thermal ALD of rhodium on Rh(211) with [RhCl(CO)2]2 as the precursor and Si2H6 as the co-reactant, doses: 10 Pa for 2 s then 100 Pa for 10 s, with 5 s purges
functional: a mean-field microkinetic model on r²SCAN+rVV10//rev-vdW-DF2 (worse than guessing on published processes)
remark: this model missed its lab check; every site acts as a step edge in the model; the model has no sink for the precursor's carbon, so any that stays limits growth; some by-products' volatility is assumed; saturation is unsure, as dense layers rebuild the surface; the slab's lower magnetic state isn't used; unlimited, CVD-like growth from an endless supply of gas, with solid Rh2Si favoured
net growth per cycle (GPC) of Rh at 200 °C: 47 atoms/nm²